DFT results

YZn3, (001)-oriented slab, with a thickness of about 10 Å
functional: PBEsol
density of states within about 0.2 eV of the Fermi level: 0.685 states/eV per atom

Zr3TiMoC5 in Cm, neutral C vacancy (site 5 of 5), 30-atom cell, from the pure elements
functional: WC
remark: doubtful: it includes the strain energy of another functional's geometry
defect formation energy: -0.51 eV

cubic LaCrF6(001) surface in Fm-3m, no. 225, 8.4 Å slab
functional: HSE06
electron affinity: 3.24 eV

orthorhombic TiNb2Co8Al in Fmm2, no. 42
functional: SevenNet-0 (machine-learned potential)
energy of formation: -0.27 eV per atom

tetragonal Mg14AgIn in P4/mmm, no. 123, neutral v_Mg defect (site 4 of 5), 32-atom host supercell
functional: WC
density of states within about 0.4 eV of the Fermi level: 0.444 states/eV per atom

MgCe6Sn in P4/mmm
functional: PET-OMat-S (machine-learned potential)
energy of formation: -0.14 eV per atom

CrVO4-type indium orthovanadate
functional: PBEsol
energy of formation: -2.12 eV per atom

hexagonal tungstia in P6/mmm, no. 191, Pt_W defect, 11.1% Pt-doped
functional: PBEsol
net spin moment of the cell: 2 μB
largest spin moment on one atom: 0.473 μB

rhombohedral Th2S2SeH2 in R-3m, no. 166, 2D sheet, 2-layer
functional: TASK
ionization potential: 7.62 eV

monoclinic SrZrAs2O8 in C2/m, no. 12, P_As defect, site fraction 1/6
functional: HSE06
calculated widest gap near the Fermi level: 5.605 eV
calculated gap between filled and empty levels: 5.605 eV

tetragonal Ag2HgI4 (silver mercuric iodide) in I-42m, no. 121, (101) facet, 17.0 Å slab
functional: r2SCAN
electron affinity: 4.34 eV

monoclinic CoMnVS4 in Cm, no. 8
functional: PBEsol
mean distance from V to its 6 nearest neighbours: 2.340 Å
mean distance from Mn to its 6 nearest neighbours: 2.303 Å

tetragonal TaW7 in P-4m2, no. 115, Zr_Ta defect, site fraction 1/4
functional: r2SCAN
substitution energy: 0.80 eV

BaTlAs in P3m1, (11-20) surface, 11.5 Å film
functional: LDA
ionization potential: 3.74 eV

monoclinic MgZn7SeTe7 in Cm, no. 8, neutral Te_i defect, 32-atom cell, μi = μi(pure element)
functional: PBEsol
remark: doubtful: it relaxed to a cell whose proportions differ from the given one's by over 8%
defect formation energy: 2.29 eV

Cd2ZnHg5S6Se2 in P1
functional: MACE-MPA-0 (machine-learned potential)
bulk modulus: 46 GPa